Simulation summary

At the r2SCAN with independent particles and HSE06's gap level, Cs2AuPO4 in C2/m (gap: HSE06, wavelength: 589, thickness: 500) shows a difference in optical absorption threshold between polarizations of 2.26 eV, an α(589 nm) of 0.00 per μm, a maximum theoretical power conversion efficiency (PCE) of a solar absorber layer 500 nm thick of 3.4 %, an ε∞ (IPA) of 3.14 and an Abbe number of 13.7.

At the r2SCAN+U with independent particles and HSE06's gap level, MgTaV2O6 in P1 (gap: HSE06, wavelength: 633, thickness: 200) shows a difference in optical absorption threshold between polarizations of 0.26 eV, an α(633 nm) of 21.06 per μm, a maximum theoretical power conversion efficiency (PCE) of a solar absorber layer 200 nm thick of 23.7 % and an ε∞ (IPA) of 6.03.